orthorhombic H₂O₄U (No. 61) by r²SCAN shifted to the HSE06 gap + SOC → index of refraction for a-polarized light (589 nm) 1.80, n (E ∥ b, λ = 589 nm) 1.77, refractive index for 589 nm light polarised parallel to the c-axis 1.94 [experiment: refractive index = 1.78 (β, at 589 nm, greatest principal value), refractive index = 1.745 (β, at 589 nm, middle principal value)]
trigonal MoS₄Se₄W₃ (No. 156) by r²SCAN+rVV10 shifted to the HSE06 gap → ordinary index no at 589 nm (E ⊥ c) 4.80, refractive index for 589 nm light polarised parallel to the c-axis 3.20
monoclinic Na₂O₃Se (No. 14) by r²SCAN shifted to the HSE06 gap → RI at 589 nm (37° from the c axis) 1.63, refractive index at 589 nm for light polarized at 35° to a 1.78, n (E ∥ b, λ = 589 nm) 1.79
Cr2O5 (P212121) by r²SCAN+U shifted to the HSE06 gap → index of refraction for a-polarized light (589 nm) 4.10, n (E ∥ b, λ = 589 nm) 2.71, refractive index for 589 nm light polarised parallel to the c-axis 2.77
MgTi4O8 (P1) by r²SCAN+U shifted to the HSE06 gap → refractive index n at 5° from [010] (λ = 589 nm) 1.38, refractive index at 589 nm for light polarized at 14° to a 2.40, n (λ = 589 nm, E nearly ⊥ ab) 2.73
KVO2Cl (P21/m) by r²SCAN+U shifted to the HSE06 gap → n (E ∥ b, λ = 589 nm) 1.70, RI (589 nm, ⊥ bc plane) 1.71, refractive index for 589 nm light polarised parallel to the c-axis 1.82
monoclinic CLiMnNa₂O₇P (No. 11) by r²SCAN+U shifted to the HSE06 gap → n (E ∥ b, λ = 589 nm) 1.54, refractive index at 589 nm for light polarized at 9° to a 1.60, n (λ = 589 nm, E nearly ⊥ ab) 1.62
SiSe2 (I-42d) by r²SCAN+rVV10 shifted to the HSE06 gap → ordinary index no at 589 nm (E ⊥ c) 2.67, refractive index for 589 nm light polarised parallel to the c-axis 2.59
C5H6OS2 (P21/c) by r²SCAN+rVV10 shifted to the HSE06 gap → refractive index at 589 nm for light polarized at 26° to a 1.61, RI at 589 nm (26° from the c axis) 2.01, n (E ∥ b, λ = 589 nm) 2.04
orthorhombic HfO₄Sr₂ (No. 55) by r²SCAN shifted to the HSE06 gap → index of refraction for a-polarized light (589 nm) 1.91, n (E ∥ b, λ = 589 nm) 1.91, refractive index for 589 nm light polarised parallel to the c-axis 1.96
C2H8INS (P21/c) by r²SCAN+rVV10 shifted to the HSE06 gap → RI at 589 nm (16° from the c axis) 1.77, refractive index at 589 nm for light polarized at 29° to a 1.84, n (E ∥ b, λ = 589 nm) 1.84
Ba2SmInTe5 (Cmc21) by r²SCAN+rVV10 shifted to the HSE06 gap → index of refraction for a-polarized light (589 nm) 3.21, n (E ∥ b, λ = 589 nm) 2.96, refractive index for 589 nm light polarised parallel to the c-axis 3.24
rhombohedral NbO₃Tl (No. 148) by r²SCAN+rVV10 shifted to the HSE06 gap → ordinary index no at 589 nm (E ⊥ c) 2.40, refractive index for 589 nm light polarised parallel to the c-axis 2.28
triclinic C₁₃H₁₄BrNO₂S₂ (No. 2) by r²SCAN+rVV10 shifted to the HSE06 gap → refractive index n at 53° from [010] (λ = 589 nm) 1.73, RI at 589 nm (19° from the c axis) 1.98, refractive index at 589 nm for light polarized at 19° to a 2.08
Tl3SbBr6 (P42/m) by r²SCAN shifted to the HSE06 gap + SOC → ordinary index no at 589 nm (E ⊥ c) 2.72, refractive index for 589 nm light polarised parallel to the c-axis 2.65
monoclinic AcHgO₃Rb (No. 11) by r²SCAN shifted to the HSE06 gap → refractive index at 589 nm for light polarized at 5° to a 1.79, n (E ∥ b, λ = 589 nm) 1.84, n (λ = 589 nm, E nearly ⊥ ab) 2.07
monoclinic AcC₂LiO₆ (No. 15) by r²SCAN shifted to the HSE06 gap → RI at 589 nm (8° from the c axis) 1.60, n (E ∥ b, λ = 589 nm) 1.73, principal refractive index at 589 nm (axis close to the bc-plane normal) 1.75
triclinic C₁₄H₁₅N₃O₅S₂ (No. 1) by r²SCAN+rVV10 shifted to the HSE06 gap → refractive index n at 26° from [010] (λ = 589 nm) 1.65, refractive index at 589 nm for light polarized at 37° to a 1.87, RI at 589 nm (34° from the c axis) 1.94
K2CdGeSe4 (I-4) by r²SCAN+rVV10 shifted to the HSE06 gap → ordinary index no at 589 nm (E ⊥ c) 2.50, refractive index for 589 nm light polarised parallel to the c-axis 2.33
BaZnPuO5 (C2/c) by r²SCAN shifted to the HSE06 gap → refractive index n at 13° from [010] (λ = 589 nm) 2.19, refractive index at 589 nm for light polarized at 29° to a 2.24, refractive index for 589 nm light polarised parallel to the c-axis 2.44
rhombohedral Bi₂Cs₂K₂Zn (No. 166) by r²SCAN+rVV10 shifted to the HSE06 gap → ordinary index no at 589 nm (E ⊥ c) 2.85, refractive index for 589 nm light polarised parallel to the c-axis 4.19
monoclinic HoI₆Tl₃ (No. 5) by r²SCAN+rVV10 shifted to the HSE06 gap → RI at 589 nm (35° from the c axis) 2.25, refractive index at 589 nm for light polarized at 12° to a 2.35, n (E ∥ b, λ = 589 nm) 2.38
monoclinic FInO₃Te (No. 14) by r²SCAN+rVV10 shifted to the HSE06 gap → refractive index at 589 nm for light polarized at 18° to a 1.88, n (E ∥ b, λ = 589 nm) 2.01, RI at 589 nm (16° from the c axis) 2.04
hexagonal As₄Ba₃P₂Sr₃ (No. 189) by r²SCAN+rVV10 shifted to the HSE06 gap → ordinary index no at 589 nm (E ⊥ c) 2.88, refractive index for 589 nm light polarised parallel to the c-axis 4.29
CH3ON5 (Cc) by r²SCAN+rVV10 shifted to the HSE06 gap → n (E ∥ b, λ = 589 nm) 1.58, refractive index at 589 nm for light polarized at 26° to a 1.81, RI at 589 nm (51° from the c axis) 1.93
Rb2TlBiO4 (I-4) by r²SCAN shifted to the HSE06 gap → ordinary index no at 589 nm (E ⊥ c) 2.66, refractive index for 589 nm light polarised parallel to the c-axis 2.53
triclinic CrMgO₈P₂Sr (No. 2) by r²SCAN+U shifted to the HSE06 gap → n(589 nm, E nearly ⊥ ac) 1.68, RI at 589 nm (32° from the c axis) 1.69, refractive index at 589 nm for light polarized at 44° to a 1.70
monoclinic Bi₂Cl₂Se (No. 12) by r²SCAN+rVV10 shifted to the HSE06 gap → index of refraction for a-polarized light (589 nm) 3.15, index of refraction at 589 nm for light polarized perpendicular to the ab-plane 3.46, n (E ∥ b, λ = 589 nm) 3.72
trigonal AtMnO₆Rb (No. 149) by r²SCAN shifted to the HSE06 gap → ordinary index no at 589 nm (E ⊥ c) 2.30, refractive index for 589 nm light polarised parallel to the c-axis 1.95
monoclinic Br₆K₃NaTl₂ (No. 12) by r²SCAN+rVV10 shifted to the HSE06 gap → n (λ = 589 nm, E nearly ⊥ ab) 1.86, n (E ∥ b, λ = 589 nm) 1.87, refractive index at 589 nm for light polarized at 5° to a 1.87
triclinic As₃Ca₅FO₁₂ (No. 2) by r²SCAN shifted to the HSE06 gap → principal refractive index at 589 nm (axis close to the bc-plane normal) 1.72, refractive index n at 7° from [010] (λ = 589 nm) 1.73, n (λ = 589 nm, E nearly ⊥ ab) 1.74
triclinic FeMgO₇P₂ (No. 2) by r²SCAN+U shifted to the HSE06 gap → RI at 589 nm (42° from the c axis) 1.67, refractive index at 589 nm for light polarized at 55° to a 1.69, refractive index n at 30° from [010] (λ = 589 nm) 1.70